Simulation summary

| Crystal | Space group | Theory | Result |
|---|---|---|---|
| potassium cadmium fluoride K2CdF4 | Pbam, No. 55 | DFT (r2SCAN) | EFG tensor eigenvalue V_zz for K -1.95 ×10²¹ V/m²; potassium electric field gradient (EFG) asymmetry parameter 0.47; size of the K NMR quadrupolar coupling C_Q 2.84 MHz; highest-frequency K NQR line 1.47 MHz; EFG tensor eigenvalue V_zz for Cd 8.44 ×10²¹ V/m²; cadmium electric field gradient (EFG) asymmetry parameter 0.79 |
| Ca4AlSi3 | Pmm2 | DFT (r2SCAN) | EFG tensor eigenvalue V_zz for Al -0.93 ×10²¹ V/m²; aluminum electric field gradient (EFG) asymmetry parameter 0.52; size of the Al NMR quadrupolar coupling C_Q 3.29 MHz; highest-frequency Al NQR line 0.942 MHz |
| C8H11ClCoN3O5P | C2/m, No. 12 | r2SCAN+rVV10 | EFG tensor eigenvalue V_zz for Co -15.2 ×10²¹ V/m²; cobalt electric field gradient (EFG) asymmetry parameter 0.30; size of the Co NMR quadrupolar coupling C_Q 154 MHz; highest-frequency Co NQR line 32.8 MHz; EFG tensor eigenvalue V_zz for P 2.69 ×10²¹ V/m²; phosphorus electric field gradient (EFG) asymmetry parameter 0.04 |
| rubidium actinium scandium sulfide Rb4Ac3ScS8 | R-3m, No. 166 | r2SCAN+rVV10 | EFG tensor eigenvalue V_zz for Sc 0.48 ×10²¹ V/m²; scandium electric field gradient (EFG) asymmetry parameter 0.00; size of the Sc NMR quadrupolar coupling C_Q 2.53 MHz; highest-frequency Sc NQR line 0.543 MHz; EFG tensor eigenvalue V_zz for Ac 21.0 ×10²¹ V/m²; actinium electric field gradient (EFG) asymmetry parameter 0.43 |
| NiRhS4 | P21/c | DFT (r2SCAN) | EFG tensor eigenvalue V_zz for Ni -5.03 ×10²¹ V/m²; nickel electric field gradient (EFG) asymmetry parameter 0.38; size of the Ni NMR quadrupolar coupling C_Q 19.7 MHz; highest-frequency Ni NQR line 10.1 MHz; EFG tensor eigenvalue V_zz for Rh -3.01 ×10²¹ V/m²; rhodium electric field gradient (EFG) asymmetry parameter 0.58 |
| intermetallic CaNiSn | C2/m, No. 12 | DFT (r2SCAN) | EFG tensor eigenvalue V_zz for Ca -1.93 ×10²¹ V/m²; calcium electric field gradient (EFG) asymmetry parameter 0.21; size of the Ca NMR quadrupolar coupling C_Q 1.91 MHz; highest-frequency Ca NQR line 0.407 MHz; EFG tensor eigenvalue V_zz for Ni 3.80 ×10²¹ V/m²; nickel electric field gradient (EFG) asymmetry parameter 0.75 |
| potassium chromium tungsten oxide KCrW2O8 | P-3m1, No. 164 | r2SCAN+U | EFG tensor eigenvalue V_zz for K -2.70 ×10²¹ V/m²; potassium electric field gradient (EFG) asymmetry parameter 0.00; size of the K NMR quadrupolar coupling C_Q 3.94 MHz; highest-frequency K NQR line 1.97 MHz; EFG tensor eigenvalue V_zz for Cr -0.28 ×10²¹ V/m²; chromium electric field gradient (EFG) asymmetry parameter 0.15 |
| intermetallic TiPd6Ag | P4/mmm, No. 123 | DFT (r2SCAN) | EFG tensor eigenvalue V_zz for Ti -0.65 ×10²¹ V/m²; titanium electric field gradient (EFG) asymmetry parameter 0.00; size of the Ti NMR quadrupolar coupling C_Q 3.87 MHz; highest-frequency Ti NQR line 0.828 MHz; EFG tensor eigenvalue V_zz for Ag 1.53 ×10²¹ V/m²; silver electric field gradient (EFG) asymmetry parameter 0.00 |
| intermetallic Pt2Cu2Au3 | P-1, No. 2 | DFT (r2SCAN) | EFG tensor eigenvalue V_zz for Cu 1.05 ×10²¹ V/m²; copper electric field gradient (EFG) asymmetry parameter 0.97; size of the Cu NMR quadrupolar coupling C_Q 5.60 MHz; highest-frequency Cu NQR line 3.21 MHz |
| rubidium lithium technetium chloride RbLiTcCl6 | P-31c, No. 163 | r2SCAN+rVV10 | EFG tensor eigenvalue V_zz for Cl 15.0 ×10²¹ V/m²; chlorine electric field gradient (EFG) asymmetry parameter 0.14; size of the Cl NMR quadrupolar coupling C_Q 29.6 MHz; highest-frequency Cl NQR line 14.9 MHz |
| La6RhIrIn2 | R-3 | DFT (r2SCAN) | EFG tensor eigenvalue V_zz for In -1.56 ×10²¹ V/m²; indium electric field gradient (EFG) asymmetry parameter 0.00; size of the In NMR quadrupolar coupling C_Q 29.2 MHz; highest-frequency In NQR line 4.87 MHz |
| potassium rhodium tin oxide K2Rh2SnO6 | C2/m, No. 12 | DFT (r2SCAN) | EFG tensor eigenvalue V_zz for K -4.49 ×10²¹ V/m²; potassium electric field gradient (EFG) asymmetry parameter 0.27; size of the K NMR quadrupolar coupling C_Q 6.55 MHz; highest-frequency K NQR line 3.31 MHz; EFG tensor eigenvalue V_zz for Rh -2.42 ×10²¹ V/m²; rhodium electric field gradient (EFG) asymmetry parameter 0.03 |
| Y8BSe3S4 | R-3m, No. 166 | DFT (r2SCAN) | EFG tensor eigenvalue V_zz for B 0.03 ×10²¹ V/m²; EFG tensor eigenvalue V_zz for Se 2.38 ×10²¹ V/m²; selenium electric field gradient (EFG) asymmetry parameter 0.33 |
| Cu3Se2O6Cl2 | C2/m, No. 12 | r2SCAN+U+rVV10 | EFG tensor eigenvalue V_zz for Se -35.3 ×10²¹ V/m²; selenium electric field gradient (EFG) asymmetry parameter 0.18; EFG tensor eigenvalue V_zz for Cl 11.7 ×10²¹ V/m²; chlorine electric field gradient (EFG) asymmetry parameter 0.14; size of the Cl NMR quadrupolar coupling C_Q 23.1 MHz; highest-frequency Cl NQR line 11.6 MHz |
| Sc3Ag3Sb4 | I-43d | DFT (r2SCAN) | EFG tensor eigenvalue V_zz for Sb -13.7 ×10²¹ V/m²; antimony electric field gradient (EFG) asymmetry parameter 0.00; size of the Sb NMR quadrupolar coupling C_Q 180 MHz; highest-frequency Sb NQR line 54.1 MHz |
| intermetallic Sc2TiPt9 | P4/mmm, No. 123 | DFT (r2SCAN) | EFG tensor eigenvalue V_zz for Sc 0.20 ×10²¹ V/m²; scandium electric field gradient (EFG) asymmetry parameter 0.00; size of the Sc NMR quadrupolar coupling C_Q 1.04 MHz; highest-frequency Sc NQR line 0.222 MHz; EFG tensor eigenvalue V_zz for Ti -0.50 ×10²¹ V/m²; titanium electric field gradient (EFG) asymmetry parameter 0.00 |
| La2CuFeO6 | P21/c | r2SCAN+U | EFG tensor eigenvalue V_zz for La -10.1 ×10²¹ V/m²; lanthanum electric field gradient (EFG) asymmetry parameter 0.21; size of the La NMR quadrupolar coupling C_Q 50.3 MHz; highest-frequency La NQR line 10.7 MHz; EFG tensor eigenvalue V_zz for Cu 0.41 ×10²¹ V/m²; copper electric field gradient (EFG) asymmetry parameter 0.40 |
| cesium actinium titanium oxide CsAcTiO4 | P21/m, No. 11 | DFT (r2SCAN) | EFG tensor eigenvalue V_zz for Cs 4.84 ×10²¹ V/m²; cesium electric field gradient (EFG) asymmetry parameter 0.67; size of the Cs NMR quadrupolar coupling C_Q 0.401 MHz; highest-frequency Cs NQR line 0.082 MHz; EFG tensor eigenvalue V_zz for Ac 24.6 ×10²¹ V/m²; actinium electric field gradient (EFG) asymmetry parameter 0.80 |
| Mo2Rh2Pt | C2/c | DFT (r2SCAN) | EFG tensor eigenvalue V_zz for Mo -2.22 ×10²¹ V/m²; molybdenum electric field gradient (EFG) asymmetry parameter 0.91; size of the Mo NMR quadrupolar coupling C_Q 1.18 MHz; highest-frequency Mo NQR line 0.317 MHz; EFG tensor eigenvalue V_zz for Rh -2.07 ×10²¹ V/m²; rhodium electric field gradient (EFG) asymmetry parameter 0.74 |
| intermetallic Y4AlBi | F-43m, No. 216 | DFT (r2SCAN) | EFG tensor eigenvalue V_zz for Al 2.13 ×10²¹ V/m²; aluminum electric field gradient (EFG) asymmetry parameter 0.00; size of the Al NMR quadrupolar coupling C_Q 7.54 MHz; highest-frequency Al NQR line 2.26 MHz; EFG tensor eigenvalue V_zz for Bi -27.4 ×10²¹ V/m²; bismuth electric field gradient (EFG) asymmetry parameter 0.00 |
| ordered Hf0.75Zr0.25Se2 | R-3m, No. 166 | r2SCAN+rVV10 | EFG tensor eigenvalue V_zz for Hf -5.14 ×10²¹ V/m²; hafnium electric field gradient (EFG) asymmetry parameter 0.07; size of the Hf NMR quadrupolar coupling C_Q 419 MHz; highest-frequency Hf NQR line 89.8 MHz; EFG tensor eigenvalue V_zz for Zr -1.92 ×10²¹ V/m²; zirconium electric field gradient (EFG) asymmetry parameter 0.00 |
| intermetallic WPd4Pt4 | I4/mmm, No. 139 | DFT (r2SCAN) | EFG tensor eigenvalue V_zz for W -7.37 ×10²¹ V/m²; tungsten electric field gradient (EFG) asymmetry parameter 0.00; EFG tensor eigenvalue V_zz for Pd 4.80 ×10²¹ V/m²; palladium electric field gradient (EFG) asymmetry parameter 0.38; size of the Pd NMR quadrupolar coupling C_Q 76.6 MHz; highest-frequency Pd NQR line 22.4 MHz |
| IrSiTe | P21/c, No. 14 | DFT (r2SCAN) | EFG tensor eigenvalue V_zz for Si -7.15 ×10²¹ V/m²; silicon electric field gradient (EFG) asymmetry parameter 0.39; EFG tensor eigenvalue V_zz for Te -10.7 ×10²¹ V/m²; tellurium electric field gradient (EFG) asymmetry parameter 0.56 |
| iron iridium gallium silicide Fe4Ir2GaSi | P-4m2, No. 115 | DFT (r2SCAN) | EFG tensor eigenvalue V_zz for Ga -0.06 ×10²¹ V/m²; gallium electric field gradient (EFG) asymmetry parameter 0.00; size of the Ga NMR quadrupolar coupling C_Q 0.252 MHz; highest-frequency Ga NQR line 0.126 MHz; EFG tensor eigenvalue V_zz for Si 0.03 ×10²¹ V/m² |